Simulation summary

| Crystal | Symmetry | Method | Result |
|---|---|---|---|
| Ti3MoCN | Imm2 | DFT (r2SCAN) | mean atomic volume 12.8 Å³ per atom |
| tetragonal Ag10CoNi | I4/mmm | PBEsol+DMFT | calculated electronic band gap 0.00 eV |